Calculated properties

| Formula | System | Functional | Remark | Average site-to-site jump length along the minimum-barrier percolating pathway [angstrom] |
|---|---|---|---|---|
| additional N atom in a-Ru<sub>37</sub>Ta<sub>37</sub>N<sub>26</sub> | average over structural realizations | r2SCAN on a learned potential's geometries | exchange with the host's own atoms wasn't searched, and may be easier; a learned potential made the glass | 1.5 |
| additional C atom in a-Ru<sub>37</sub>Ta<sub>37</sub>N<sub>26</sub> | average over structural realizations | r2SCAN on a learned potential's geometries | an unconverged hop may be higher; a learned potential made the glass | 1.6 |
| additional N atom in a-Ru<sub>80</sub>P<sub>20</sub> | average over structural realizations | r2SCAN on a learned potential's geometries | a learned potential made the glass | 1.3 |
| additional C atom in a-Ru<sub>70</sub>Ta<sub>30</sub> | average over structural realizations | r2SCAN on a learned potential's geometries | a learned potential made the glass | 1.4 |